DFT results

tetragonal lutetium scandium aluminum nitride Lu2Sc4Al2N (I4/mmm, tetragonal) by PBEsol -> formation enthalpy -0.68 eV atom⁻¹